crystal & method & remark & result \\
\hline
single Mo adatom on the Cu(100) surface alloy with 25 at.% In in the outermost layer & transition-state theory on RPBE with r2SCAN+rVV10's prefactor & not checked against measurements; the adatom is metastable, as it's lower once it enters or rearranges the surface; the adatom is partly embedded, or the surface buckles under it; functionals disagree on its spin; the added element's arrangement is assumed; the prefactor is assumed, and may be tenfold off; only a scale, as the barrier is under 3 kT & rate per path of exchange with a surface atom (400 °C) 1.2e+11 s⁻¹ \\
one W adatom on W(110) with substitutional Mg at x = 0.25 in the first atomic layer & transition-state theory on r2SCAN+rVV10 & not checked against measurements; the added element's arrangement is assumed; the prefactor is assumed, and may be tenfold off & rate per path of exchange with a surface atom (25 °C) 1.3e-30 s⁻¹; rate per path of exchange with a surface atom (100 °C) 4.8e-22 s⁻¹; rate per path of exchange with a surface atom (250 °C) 2.9e-12 s⁻¹; rate per path of exchange with a surface atom (400 °C) 7.6e-07 s⁻¹ \\